Within PBE+rVV10L, a (010) slab of TiSi [No. 65] (12.4 Å film) is found to have a density of states within about 0.2 eV of the Fermi energy of 0.678 states/eV per atom.
Within DFT (PBEsol), a (11-20) slab of YSc [No. 187] (6.9 Å film) is found to have a density of states within about 0.2 eV of the Fermi energy of 1.863 states/eV per atom.
The (100) surface of SnP [I4mm] (11.6 Å film) was studied in DFT (PBE) (remark: doubtful), where its density of states within about 0.2 eV of the Fermi energy equals 0.301 states/eV per atom.
Within WC, a (0001) slab of hcp Ag [No. 194] (7.3 Å film) (remark: doubtful) is found to have a density of states within about 0.2 eV of the Fermi energy of 0.312 states/eV per atom.
A sheet of CuSnO2 [P4mm] (3 layers) was studied in DFT (r2SCAN), where its density of states within about 0.2 eV of the Fermi energy equals 0.239 states/eV per atom.
A (11-20) slab of Ti2SiGe [No. 187] (7.0 Å film) was studied in DFT (LDA), where its density of states within about 0.2 eV of the Fermi energy equals 1.109 states/eV per atom.
Within DFT (PBEsol), a (100) slab of Au3In [No. 139] (8.3 Å film) (remark: doubtful) is found to have a density of states within about 0.2 eV of the Fermi energy of 0.341 states/eV per atom.
The (110) surface of HfTaSi [Fmmm] (4.5 Å film) was studied in DFT (PBE), where its density of states within about 0.2 eV of the Fermi energy equals 0.752 states/eV per atom.
SnP3 [No. 166] was studied in DFT (r2SCAN), where its density of states within about 0.2 eV of the Fermi energy equals 0.216 states/eV per atom.
A (10-10) slab of hcp Ni [No. 194] (12.9 Å film) was studied in WC, where its density of states within about 0.2 eV of the Fermi energy equals 2.002 states/eV per atom, its spin polarization near E_F equals -82.32 % and its largest single-site spin moment (m_max) equals 0.728 μ_B.
A (11-20) slab of PtCuGaAs [No. 156] (7.6 Å film) was studied in DFT (PBEsol), where its density of states within about 0.2 eV of the Fermi energy equals 0.421 states/eV per atom.
The (111) surface of L12 TiNi3 [Pm-3m] (4.1 Å film) was studied in r2SCAN+rVV10, where its density of states within about 0.2 eV of the Fermi energy equals 1.166 states/eV per atom.
Within DFT (PBEsol), a (100) slab of monoclinic NaNiO2 (10.0 Å film) (remark: doubtful) is found to have a density of states within about 0.2 eV of the Fermi energy of 0.229 states/eV per atom and a spin polarization near E_F of -44.70 %.
Within DFT (PBE), a (010) slab of HfTiN [No. 65] (7.5 Å film) is found to have a density of states within about 0.2 eV of the Fermi energy of 0.931 states/eV per atom.
Within DFT (LDA), Co2Al5 [C2/m] is found to have a density of states within about 0.2 eV of the Fermi energy of 0.408 states/eV per atom.
Within DFT (r2SCAN), V3B4 [No. 71] is found to have a density of states within about 0.2 eV of the Fermi energy of 0.378 states/eV per atom.